L12 ZnPt3 by PBE => lattice parameter a 3.926 Å, ρ_calc 17.85 g/cm³, mean nearest-neighbour (NN) spacing 2.776 Å, smallest interatomic separation 2.776 Å; vs experiment: a = 3.893 Å (AuCu3 I type (L1_2))
TiTaSi4 (C2/m), (110) surface, 10.2 Å film by r2SCAN => DOS near E_F (about ±0.2 eV) 0.446 states/eV per atom
GeSSe (P3m1) by vdW-DF-C09 => DOS near E_F (about ±0.4 eV) 0.219 states/eV per atom
Nb2AsP (Imm2) by LDA => mean atomic volume 16.0 Å³/atom
Ti2N2O (Cmc21) by PBEsol => effective mass of electrons 0.91 m_e
In4GaAs5 (010) (Imm2), slab thickness = 10.8 Å by PBEsol+D3 => ionization potential (IP) 4.83 eV
SiH (P-3m1), two-dimensional crystal, 1-layer by rev-vdW-DF2 => energy of cleavage 0.18 J/m2
In2AlP2As (11-20) (P3m1), slab thickness = 8.3 Å by r²SCAN+D3(BJ) => calculated minimum vertical band gap 1.737 eV